Computed values

ScYAlN₃ [No. 156], (112̄0)-oriented surface, 4.7 Å thick by PBE (remark: doubtful: it includes the strain energy of another functional's geometry) => surface energy 2.28 J/m²
HfTa₃ [No. 65], (010)-oriented surface, 7.1 Å thick by PBEsol => surface energy 2.29 J/m²
WC-type niobium mononitride, (112̄0)-oriented surface, 4.4 Å thick by SevenNet-0 (machine-learned potential) => surface energy 2.12 J/m²
Ba₂InBi [No. 38], (110)-oriented surface, 3.6 Å thick by PBE => surface energy 0.38 J/m²
CdZnSe₂ [No. 156], (112̄0)-oriented surface, 8.3 Å thick by PW91 (remark: doubtful: it includes the strain energy of another functional's geometry) => surface energy 0.20 J/m²
MgZn2O3 [P3m1], (11-20) surface, 4.9 Å film by rigid-ion Morse (force field) => surface energy 1.29 J/m²
D03 Fe₃Ga [No. 225], (110)-oriented surface, 4.0 Å thick by PBEsol => surface energy 2.17 J/m²
GaInO₃ [No. 148], (0001)-oriented surface, 18.8 Å thick by MACE-MPA-0+D3(BJ) (machine-learned potential) => surface energy 1.55 J/m²
HfZr₂N₃ [No. 164], (101̄0)-oriented surface, 8.3 Å thick by PET-OMat-S (machine-learned potential) => surface energy 2.29 J/m²
anatase TiO2 [I41/amd], (110) surface, 8.0 Å film by PBE+U (remark: doubtful: it includes the strain energy of another functional's geometry) => surface energy 1.35 J/m²; vs measured: TiO2 (anatase, I41/amd): mean surface energy 0.74 J/m² (anhydrous surface)
Ga₄AlP₅ [No. 160], (112̄0)-oriented surface, 5.8 Å thick by r2SCAN => surface energy 1.00 J/m²
Pt₂Ni₃ [No. 12], (001)-oriented surface, 4.2 Å thick by PBE => surface energy 2.10 J/m²
WMo [No. 65], (010)-oriented surface, 11.2 Å thick by r2SCAN+rVV10 (remark: doubtful: it includes the strain energy of another functional's geometry) => surface energy 3.60 J/m²
PbSiC₂ [No. 160], (112̄0)-oriented surface, 5.1 Å thick by PBEsol+D3(BJ) (remark: doubtful: it includes the strain energy of another functional's geometry) => surface energy 1.49 J/m²
potassium chloride, (110)-oriented surface, 15.8 Å thick by PBE+D3(BJ)-ATM => surface energy 0.36 J/m²; vs measured: KCl (Fm-3m): mean surface energy 0.11 J/m² (298 K)
Sb4Te3Se3 [Cm], (010) surface, 6.2 Å film by MACE-MPA-0 (machine-learned potential) => surface energy 0.23 J/m²
BaCu₂S₂ [No. 139], (100)-oriented surface, 5.8 Å thick by rev-vdW-DF2 (remark: doubtful: it includes the strain energy of another functional's geometry) => surface energy 0.92 J/m²
PdCrSb2 [P-3m1], (10-10) surface, 10.6 Å film by SevenNet-0 (machine-learned potential) => surface energy 0.58 J/m²
CdMgTe₂ [No. 156], (112̄0)-oriented surface, 6.9 Å thick by PET-MAD-S 1.6 (machine-learned potential) => surface energy 0.33 J/m²
Na₃LiS₄ [No. 187], (112̄0)-oriented surface, 4.3 Å thick by PBEsol => surface energy 0.35 J/m²
AgCu₂Sn [No. 11], (010)-oriented surface, 6.5 Å thick by PET-OMAD-S (machine-learned potential) => surface energy 0.92 J/m²
rock-salt LuBi [Fm-3m], (001) surface, 6.1 Å film by optB86b-vdW (remark: doubtful: it includes the strain energy of another functional's geometry) => surface energy 0.63 J/m²
ZrTiSi₂ [No. 31], (100)-oriented surface, 7.5 Å thick by optB88-vdW (remark: doubtful: it includes the strain energy of another functional's geometry) => surface energy 1.94 J/m²
tin(IV) sulfide [No. 227], (001)-oriented surface, 7.8 Å thick by PBEsol => surface energy 0.39 J/m²